Computed values

* free-standing (010) slab of antipolar orthorhombic (Pbca) ZrO$_2$ with 6 cation layers, Miller indices referred to a 10.1 × 5.3 × 5.1 Å cell, NH substituted for O, 2 per 51 Å² surface cell on each side: r²SCAN+rVV10 (remark: not checked against measurements) surface stress along the cell's 5.08 Å edge (positive if tensile) -1.92 N/m, surface stress perpendicular to the cell's 5.08 Å edge (positive if tensile) -2.99 N/m, magnitude of the shear surface stress along the cell's 5.08 Å edge 0.01 N/m